Calculated properties

Task: estimate the r²SCAN+rVV10 result for an F atom (in F5W; bonded to W, and to Rh of the surface; one of 2 alike) of the adsorbed product of the step WF6 → WF5* + F* on adsorbate-free Rh (111) facet (adsorbed at an areal density of 1.01/nm²) (remark: the product may have lower forms).
Answer: interatomic distance between bonded F and W atoms 1.96 Å, F–Rh bond length to the surface 2.26 Å and vertical distance above the highest heavy atom of the adsorbate-free surface 2.2 Å